First-principles data

1. tetragonal Ba2Ga3Ge5 (P-4m2): DFT (r2SCAN) interband imaginary permittivity ε″ at 0.5 eV 42, interband imaginary permittivity ε″ at 0.75 eV 33, interband imaginary permittivity ε″ at 1 eV 27, interband imaginary permittivity ε″ at 1.25 eV 24, interband imaginary permittivity ε″ at 1.5 eV 20, interband imaginary permittivity ε″ at 2 eV 23
2. orthorhombic KBaAsO4 (Pnma): DFT (r2SCAN) bulk/shear modulus ratio 2.56, longitudinal wave speed c_L 4.27 km s⁻¹, transverse wave speed c_T 2.16 km s⁻¹, average sound velocity 2.42 km s⁻¹, T_Debye 281 K, minimum phonon thermal conductivity 0.73 W/m-K
3. orthorhombic Y2NiGa3 (Pmm2): DFT (r2SCAN) DOS at the Fermi level 0.50 per eV per atom
4. triclinic Li6Mn2O7 (P-1): hybrid DFT (HSE06) largest sphere-integrated Mn moment magnitude 2.56 μB
5. monoclinic La2Pd2Ge (C2/c): DFT (r2SCAN) plasma energy 1.50 eV, RMS Fermi velocity 2.98 ×10⁵ m/s, ρ_0 × λ 71.7 ×10⁻¹⁶ Ω m², ω_p,min 1.02 eV, ω_p,max 1.91 eV, ρ_0λ along the best axis 46.8 ×10⁻¹⁶ Ω m²
6. C10H10ClNO (P21): hybrid DFT (HSE06) theoretical direct band gap 2.97 eV, theoretical band-gap energy (incl. SOC) 2.88 eV
7. triclinic Gd3Y5O12 (P1): DFT (r2SCAN) elastic shear modulus 63.0 GPa, elastic modulus (E) 165 GPa, lateral contraction ratio ν 0.31, D_calc 6.04 g/cc, bulk modulus B 146 GPa, universal anisotropy index A^U 0.11
8. Ca4PdN2 (Cmcm): DFT (r2SCAN) VB1–VB2 splitting 0.00 eV